First-principles data

Calculations on a single Sn adatom on Cu(110) with transition-state theory on r2SCAN+rVV10 (remark: this method missed its lab check on barriers) yield a Γ_hop per path in the easiest direction at 25 °C of 6.2e+07 s⁻¹, a Γ_hop per path in the easiest direction at 100 °C of 4.8e+08 s⁻¹, a Γ_hop per path in the easiest direction at 250 °C of 5e+09 s⁻¹ and a Γ_hop per path in the easiest direction at 400 °C of 1.8e+10 s⁻¹.